WC gives Y3AlN4 (Cmmm, no. 65) (42% unlike-species pairs, Immm ordering) an energy relative to the Cmmm ordering of 0.000 meV/atom.
revPBE gives zirconium monosulfide (P63/mmc, no. 194) a calculated band gap of 0.0 eV. Experimentally, ZrS (NaCl type, Fm-3m) has a band gap of 0 eV (a metal, no gap).
PBE+D3(BJ) predicts that WNb2ReS8 (P-6m2, no. 187) has an atomic volume of 18 A^3/atom.
vdW-DF-cx predicts that antimony trisulfide (R-3m, no. 166) (remark: without LO-TO splitting) has a highest phonon wavenumber at q = 0 (without LO–TO splitting) of 289 1/cm.